Simulation summary

Formula; System; Functional; Remark; Result
amorphous indium gallium zinc oxide with an atomic ratio of In:Ga:Zn = 2:1:3; "Zn atom (bonded to 4 O; 2.10 Å from the defect) at an O vacancy (charge +2; the missing O was bonded to 2 In and 2 Zn; nearest metals Zn at 2.1 Å, In at 2.3 Å, In at 2.3 Å, Zn at 2.4 Å and Zn at 3.5 Å)"; LAK on r2SCAN geometries; "such values missed their lab check; a learned potential made the glass"; ⁶⁷Zn NQCC (C_Q) 27.0 MHz
amorphous oxide of In and Zn in the atomic ratio 2:1; "O atom (bonded to 2 In and 2 Zn; 2.76 Å from the defect) at an O vacancy holding two H (charge 0; as two H on metals; the missing O was bonded to 1 In and 2 Zn; nearest metals Zn at 2.0 Å, In at 2.1 Å, Zn at 2.3 Å, In at 3.4 Å and In at 3.4 Å)"; r2SCAN; "such values missed their lab check; a learned potential made the glass"; "nuclear quadrupole coupling constant C_Q of ¹⁷O 2.47 MHz; EFG tensor asymmetry 0.74"